Calculated properties

am-InGaZnO₄, O atom (bonded to 2 In and 2 Ga; 3.88 Å from the defect) at interstitial H (charge -1; as H on metal; nearest metals In at 1.8 Å, Zn at 2.0 Å, Ga at 2.9 Å, Ga at 3.0 Å and Ga at 3.2 Å) by LAK on r²SCAN geometries (remark: such values missed their lab check; a learned potential made the glass; usually not the lowest form at this charge; includes a lasting rearrangement of the glass) -> quadrupole coupling C_Q of ¹⁷O 2.31 MHz
amorphous indium gallium zinc oxide with an atomic ratio of In:Ga:Zn = 1:3:2, O atom (neighbours Ga at 1.82 Å (which has 3 O), Ga at 1.87 Å (4 O), Ga at 1.98 Å (4 O); 2.84 Å from the defect) at an O vacancy holding one H (charge +1; as H on metal; the missing O was bonded to 2 Ga and 1 Zn; nearest metals Ga at 2.0 Å, Ga at 2.0 Å, Zn at 2.9 Å, Ga at 3.2 Å and Ga at 3.3 Å) by LAK on r²SCAN geometries (remark: such values missed their lab check; a learned potential made the glass) -> quadrupole coupling C_Q of ¹⁷O 4.76 MHz, field-gradient asymmetry η 0.41
amorphous indium gallium zinc oxide with an atomic ratio of In:Ga:Zn = 2:3:1, O atom (bonded to 1 In and 2 Ga; 2.82 Å from the defect) at an O vacancy holding one H (charge -1; as H on metal; the missing O was bonded to 2 In, 1 Ga and 1 Zn; nearest metals In at 1.5 Å, In at 1.8 Å, In at 2.6 Å, In at 2.8 Å and Ga at 3.4 Å) by r2SCAN meta-GGA (remark: such values missed their lab check; a learned potential made the glass; metals trap two of the electrons, and in HSE06 such forms are almost never as stable as charge +1) -> quadrupole coupling C_Q of ¹⁷O 4.79 MHz, field-gradient asymmetry η 0.36
amorphous indium gallium zinc oxide with an atomic ratio of In:Ga:Zn = 1:3:6, O atom (bonded to 4 Zn; 3.02 Å from the defect) at an O vacancy holding one H (charge -1; as H on metal; the missing O was bonded to 1 In, 1 Ga and 2 Zn; nearest metals Ga at 1.9 Å, Zn at 2.0 Å, Zn at 2.3 Å, In at 2.9 Å and Zn at 3.5 Å) by LAK on r²SCAN geometries (remark: such values missed their lab check; a learned potential made the glass; it may ionize in a larger cell; metals trap two of the electrons, and in HSE06 such forms are almost never as stable as charge +1) -> quadrupole coupling C_Q of ¹⁷O 1.48 MHz
indium gallium oxide (amorphous, 3 In per 1 Ga), O atom (bonded to 1 In and 2 Ga at 1.81 to 2.10 Å), defect-free quenched configuration #2 by HSE06 on r²SCAN geometries (remark: such values missed their lab check; a learned potential made the glass) -> quadrupole coupling C_Q of ¹⁷O 4.99 MHz
amorphous indium gallium zinc oxide with an atomic ratio of In:Ga:Zn = 1:1:2, O atom (bonded to 1 In, 1 Ga and 1 Zn; 1.95 Å from the defect) at interstitial H (charge +1; as a hydroxyl; nearest metals Ga at 2.3 Å, Zn at 2.4 Å, Ga at 2.7 Å, Zn at 2.9 Å and Ga at 3.6 Å) by HSE06 on r²SCAN geometries (remark: such values missed their lab check; a learned potential made the glass) -> quadrupole coupling C_Q of ¹⁷O -3.89 MHz
amorphous indium gallium zinc oxide with an atomic ratio of In:Ga:Zn = 1:2:1, O atom (bonded to 1 In, 2 Ga and 1 Zn; 2.83 Å from the defect) at an O vacancy holding two H (charge +2; as one H on metal and a hydroxyl; the missing O was bonded to 1 In, 2 Ga and 1 Zn; nearest metals Ga at 1.7 Å, Ga at 2.2 Å, In at 2.4 Å, Zn at 2.5 Å and Zn at 3.6 Å) by LAK on r²SCAN geometries (remark: such values missed their lab check; a learned potential made the glass) -> quadrupole coupling C_Q of ¹⁷O 1.77 MHz
amorphous indium gallium zinc oxide with an atomic ratio of In:Ga:Zn = 4:2:3, O atom (bonded to 2 In and 2 Zn; 3.63 Å from the defect) at interstitial H (charge -1; as a hydroxyl; nearest metals In at 2.6 Å, In at 2.8 Å, Zn at 2.8 Å, In at 2.9 Å and Zn at 3.0 Å) by LAK on r²SCAN geometries (remark: such values missed their lab check; a learned potential made the glass; it may ionize in a larger cell; metals trap two of the electrons, and in HSE06 such forms are almost never as stable as charge +1; the sign means little, as η is near 1) -> quadrupole coupling C_Q of ¹⁷O 2.35 MHz
amorphous indium gallium zinc oxide with an atomic ratio of In:Ga:Zn = 5:1:6, O atom (bonded to 3 In; to 2 In and 1 Zn without the defect; 1.52 Å from the defect) at interstitial H (charge -1; as a hydroxyl; nearest metals Zn at 2.3 Å, In at 2.6 Å, In at 2.8 Å, Zn at 2.9 Å and In at 2.9 Å) by r2SCAN meta-GGA (remark: such values missed their lab check; a learned potential made the glass; it may ionize in a larger cell; metals trap two of the electrons, and in HSE06 such forms are almost never as stable as charge +1) -> quadrupole coupling C_Q of ¹⁷O -2.97 MHz, field-gradient asymmetry η 0.36
gallium zinc oxide (amorphous, 1 Ga per 1 Zn), O atom (bonded to 3 Ga at 1.83 to 2.00 Å), defect-free quenched configuration #1 by r²SCAN with semicore states (remark: such values missed their lab check; a learned potential made the glass) -> quadrupole coupling C_Q of ¹⁷O 5.76 MHz
amorphous indium gallium zinc oxide with an atomic ratio of In:Ga:Zn = 4:1:1, O atom (bonded to 4 In; 2.94 Å from the defect) at an O vacancy holding one H (charge +1; as H on metal; the missing O was bonded to 2 In and 1 Ga; nearest metals In at 2.0 Å, In at 2.2 Å, Ga at 2.9 Å, In at 3.3 Å and In at 3.9 Å) by LAK on r²SCAN geometries (remark: such values missed their lab check; a learned potential made the glass; includes a lasting rearrangement of the glass) -> quadrupole coupling C_Q of ¹⁷O -2.02 MHz
amorphous In-Ga oxide (In:Ga = 2:1), O atom (bonded to 3 In; 2.57 Å from the defect) at interstitial H (charge -1; as a hydroxyl; nearest metals Ga at 2.4 Å, In at 2.5 Å, Ga at 2.6 Å, In at 2.6 Å and In at 2.7 Å) by LAK on r²SCAN geometries (remark: such values missed their lab check; a learned potential made the glass; metals trap two of the electrons, and in HSE06 such forms are almost never as stable as charge +1) -> quadrupole coupling C_Q of ¹⁷O 4.06 MHz